DFT-r2SCAN gives an O atom (bonded to 1 In and 2 Ga; 3.76 Å from the defect) at interstitial H (charge +1; as a hydroxyl; nearest metals Ga at 2.4 Å, Ga at 2.4 Å, Ga at 2.8 Å, Zn at 2.9 Å and Ga at 3.0 Å) in amorphous In-Ga-Zn-O (In:Ga:Zn = 1:4:1) (remark: such values missed their lab check; a learned potential made the glass) a ¹⁷O NMR quadrupolar coupling parameter C_Q of 6.21 MHz and an EFG asymmetry parameter η of 0.08.